Compound  Symmetry  Theory  Result
Mn-Ni compound Mn3Ni  Pmmn  DFT (r2SCAN)  electric field gradient Vzz at Ni -0.68 ×10²¹ V/m²; EFG asymmetry parameter η at the Ni site 0.79; Ni NQCC (absolute value) 2.65 MHz; highest zero-field quadrupole resonance frequency of the Ni nuclei 1.46 MHz
K3Ca(AsO4)2  C2/m  DFT (r2SCAN)  atomic volume 15.9 A^3/atom
Sn4BiSbTe2  P2/m  r2SCAN+rVV10  barycentre of the filled part of the Bi 6p band referenced to the Fermi energy -2.75 eV; 5s orbital population per Sb atom (occupied states) 1.6; barycentre of the filled part of the Sb 5s band referenced to the Fermi energy -9.21 eV; 5p orbital population per Sb atom (occupied states) 3.4; barycentre of the filled part of the Sb 5p band referenced to the Fermi energy -2.85 eV; 5s orbital population per Te atom (occupied states) 1.8
Lu-Au compound Lu2Au  Pnma  DFT (r2SCAN)  free-carrier plasma frequency 2.21 eV; Fermi-surface rms average of vF 3.05 ×10⁵ m/s; ρ0 × λ 34.4 ×10⁻¹⁶ Ω m²; min. plasma freq. 1.72 eV; largest principal plasma frequency 2.74 eV; best-axis ρλ 25.5 ×10⁻¹⁶ Ω m²
Mg-Au-Bi compound Mg5Au4Bi  P4/mmm  DFT (r2SCAN)  electronic density of states N(EF) with SO coupling 0.30 per eV per atom
K2GaAlSe4  I-4  r2SCAN+rVV10 shifted to the HSE06 gap  absorption threshold for vertical transitions at α = 1 μm⁻¹ 3.37 eV; computed optical absorption onset relative to Eg 0.14 eV; absorption threshold for vertical transitions at α = 10 μm⁻¹ 4.04 eV; absorption coefficient at 589 nm from direct transitions 0.00 per μm; theoretical maximum power conversion efficiency of a 0.5 μm thick solar cell from direct absorption 1.9 %
In6PoO12  R-3  DFT (r2SCAN)  average In Bader charge 1.99 e; average Po Bader charge 3.02 e; average O Bader charge -1.25 e
Cu5Al2Si  I4/mmm  DFT (r2SCAN)  3d orbital population per Cu atom (occupied states) 9.7; barycentre of the filled part of the Cu 3d band referenced to the Fermi energy -3.97 eV; 3p orbital population per Al atom (occupied states) 2.6; barycentre of the filled part of the Al 3p band referenced to the Fermi energy -4.73 eV; 3p orbital population per Si atom (occupied states) 3.4; barycentre of the filled part of the Si 3p band referenced to the Fermi energy -4.43 eV